Computed values

[HISS] an O vacancy near the interface of Al2O3 on 4H-SiC(0001), 5.3 Å into the amorphous Al2O3 from interface 2, the C face, (000-1), of 4H-SiC against Al2O3, at a site bonded to 3 Al (remark: one site in one model; not converged with the cell's size; a lower structure may be missing; the same calculation in HSE06 missed its lab check): effective U for charge state +1 = -0.92 eV
[ωB97M-V//PBE0-D3(BJ)] gaseous ReCl(CO)5: spin multiplicity of the ground state = 1
[r2SCAN+rVV10] a-SiBCN containing 8 at.% H (Si28B24N54C8H10 cell), reaction B-N + H2 → B-H + H-N of one molecule with one B-N bond, at one 1.4 Å bond picked as typical, with the attacked B bonded to 2 N and 1 C, and the leaving N to 1 H, 1 B and 1 Si at angles of 120° and 123° to the bond (remark: not checked against measurements; the glass is a bond-switching model; this glass's gap and easiest reactions may be those of defects): energy of the molecular precursor state relative to the gas-phase molecule plus the empty glass = -0.14 eV
[DD-RSH-CAM] 2H-WSe2, B_Se defect: q_max (stable charge states) = 0.00 e, minimum stable charge state = -1 e
[HSE06 on r2SCAN geometries] amorphous mixed oxide of indium, gallium and zinc in the atomic proportions 4:1:1, In atom (neighbours O at 2.12, 2.13, 2.14, 2.15 and 2.18 Å; nearest metal In at 2.99 Å; 2.16 Å from the defect) with the most spin in its sphere at an O vacancy (charge +1; the missing O was bonded to 4 In; nearest metals In at 2.2 Å, In at 2.3 Å, In at 2.5 Å, In at 2.7 Å and Ga at 3.3 Å) (remark: not checked against measurements; a learned potential made the glass; it may ionize in a larger cell; this method's Ga and In couplings were 30 to 70% too small in two measured radicals; the isotropic part lacks core polarization; this form is never the stable one in HSE06): isotropic hyperfine interaction with the indium-115 nucleus = 1439 MHz, ¹¹⁵In A-tensor principal value (smallest by absolute value) = 1390 MHz, ¹¹⁵In A-tensor principal value (middle by absolute value) = 1392 MHz, strongest principal hyperfine coupling to the indium-115 nucleus = 1535 MHz
[harmonic transition-state theory on optB88-vdW//rev-vdW-DF2] CH3C(CH2)NCCH2* → CH3C(CH)NCCH2* + H* on the Si-terminated CoSi2(111) surface (remark: the same calculation in rev-vdW-DF2 missed its lab check on barriers): log10 of the forward rate constant in s⁻¹ at 200 °C = 7.4, log10 of the forward rate constant in s⁻¹ at 300 °C = 8.3, log10 of the forward rate constant in s⁻¹ at 400 °C = 9.0, log10(k_rev/s⁻¹) at 300 °C, per site at unit coverages = 7.8, log10 γ at 300 °C, γ = reaction probability per gas-surface collision = 0.0
[ωB97M(2)//PBE0-D3(BJ)] the gas-phase reaction SiMe3(NHSiMe3) + HF → SiMe3F + SiMe3(NH2) (remark: not checked against measurements): ΔH_298K for the reaction = -79.0 kJ/mol
[HSE06-D3(BJ)//r2SCAN+rVV10] methylated amorphous SiO2 with 2.8 Si-CH3/nm² and 1.4 OH/nm² (model of SiOCH), reaction O-H* + Ru(cymene)(chd) → O-Ru(chd)(cymene·H)* (Ru(cymene)(chd) = (1,3-cyclohexadiene)(p-cymene)ruthenium) at a full inhibitor layer of acetic acid (bound by AcOH + OH* → C2H3O2* + H2O; 0.7 per nm²), 1.45 nm² surface unit cell (remark: not checked against measurements; an unconfirmed saddle; one patch of a glass that a learned potential made; the slab may have a lower form): TS energy relative to separated reactants = 1.49 eV, activation barrier from the adsorbed state = 2.38 eV, transition-state energy difference between the inhibited and uninhibited surfaces (inhibited − uninhibited, each at its best site) = 0.65 eV